Computed values

the aqueous cleavage of the Ge-Ge bond of GeH(GeH3)2-GeH3 (a cluster model of germanium) by water (helped by H3PO4), 3 further explicit waters, etchant at 1 mol/L, direct path with no adduct
functional: r²SCAN-D4/SMD//B3LYP-D4
remark: this method missed its lab check
reactant-complex free energy at 25 °C, referenced to the free reactants: 23.2 kJ/mol
G(intermediate) − G(separated reactants) at 25 °C (bond broken, new group on the center): 160.9 kJ/mol
ΔGPC relative to isolated reactants (T = 25 °C): 48.8 kJ/mol

reactant-complex minimum on the gas-phase potential energy surface for the oxidative addition MoI₄ + CH₃OH → MoH(CH₃O)I₄, triplet
functional: ωB97X-D3(BJ)
d(O–H) for the bond broken by the reaction: 0.97 Å
Mayer bond order of the O–H bond broken in the reaction: 0.93
d(Mo–O) for the bond formed by the reaction: 2.28 Å
Mayer bond order (MBO) of the Mo–O bond created during the reaction: 0.27
d(Mo–H) for the bond formed by the reaction: 2.77 Å
Mayer bond order (MBO) of the Mo–H bond created during the reaction: 0.00

SiH₂Cl₂ on 1 ML H-capped Ge(110) (one H atop each top Ge), coverage 0.74 per nm², intact
functional: HSE06-D3//r²SCAN+rVV10
remark: not checked against measurements
ΔE_ads (negative means binding): -0.37 eV

SiH₂I₂ adsorbed on a PtSi(011) slab (axes b < a < c), Si-terminated and precovered with 5.1 F per nm², 1.58 nm² cell
functional: RPBE//rev-vdW-DF2
remark: the same calculation in rev-vdW-DF2 missed its lab check on clean surfaces; it may split as it lands
binding energy to the surface (negative if bound): 0.44 eV